Computed values

HSE06 hybrid DFT run on CuAlS2 in P42/m, on the lattice of CuAlSe2 finished: calculated minimum direct band gap = 4.461 eV, hole effective mass mh* harmonically averaged over directions = 1.556 m_0; vs experimental value: unstrained CuAlS2 (I-42d): band gap 3.45 eV, hole mass 1.1 m_e (single crystal, heavy holes, topmost valence band V1, from exciton translation mass 1.0-1.3, exciton reflectivity analysis)
DFT (PBEsol) run on KBaBi in P-62m finished: VRH shear modulus G = 12.49 GPa, Young's modulus (Voigt–Reuss–Hill average) = 31.48 GPa, elastic tensor component C11 = 36.28 GPa, elastic tensor component C12 = 14.30 GPa, elastic tensor component C13 = 13.61 GPa
r²SCAN+D3(BJ) run on MgNSe3 in R-3 finished: volume = 20.0 A^3/atom
r2SCAN meta-GGA run on Mg2CdGe4O7 in R3m finished: volume = 15.6 A^3/atom
r2SCAN meta-GGA run on Cu6MgGe in Amm2 finished: volume = 12.6 A^3/atom
DFT (PBEsol) run on Sr2Cu3O5 in Cmmm, +2% biaxial strain in the (010) plane finished: volume = 13.3 A^3/atom
r2SCAN meta-GGA run on ScTiO3 in Pmn21 (remark: doubtful: the gap is so narrow that the bands may be inverted) finished: hole effective mass mh* harmonically averaged over directions = 1.696 m_0
MACE-MPA-0+D3(BJ) (machine-learned potential) run on Mg2LiAlSe4 in I-42m finished: bulk modulus B0 = 47 GPa